Calculated properties

According to hybrid DFT (HSE06), cubic Au1 Fe4 Nb1 in F-43m, #216 has a formation enthalpy of 0.0 eV atom⁻¹. According to DFT-PBEsol, tetragonal Ca2 Cu1 N1 Sn1 in P4/mmm, #123 has a formation enthalpy of -0.5 eV atom⁻¹. At the r2SCAN+rVV10 level, cubic Co2 In1 Mg1 in Fm-3m, #225 shows a formation enthalpy of 0.2 eV atom⁻¹. According to DFT (r2SCAN), orthorhombic B3 In2 N2 Sb3 in Imm2, #44 has a formation enthalpy of 0.5 eV atom⁻¹. According to MACE-MPA-0+D3(BJ) (machine-learned potential), Ba3Sc4O9 in R-3 has a formation enthalpy of -3.5 eV atom⁻¹. According to DFT-PBEsol, rhombohedral Mn3 Si1 V2 in R-3m, #166 has a formation enthalpy of -0.3 eV atom⁻¹. According to BEEF-vdW, hexagonal Hf1 N3 Ta1 V1 in P-6, #174 has a formation enthalpy of -1.0 eV atom⁻¹. At the hybrid DFT (HSE06) level, tetragonal Cu1 In4 Ni1 in P4/mmm, #123 (remark: doubtful: it includes the strain energy of another functional's geometry) shows a formation enthalpy of -0.1 eV atom⁻¹. According to r2SCAN+D3(BJ), CsNbI6 in R-3m has a formation enthalpy of -1.1 eV atom⁻¹. At the DFT (LDA) level, rhombohedral Al1 Ba2 Cu1 in R3m, #160 shows a formation enthalpy of -0.1 eV atom⁻¹. According to mBEEF, tetragonal Ni5 P1 Ti1 in P4/mmm, #123 has a formation enthalpy of -0.5 eV atom⁻¹. According to DFT (LDA), orthorhombic Ge1 Mg1 Sr1 in Pnma, #62 has a formation enthalpy of -0.6 eV atom⁻¹.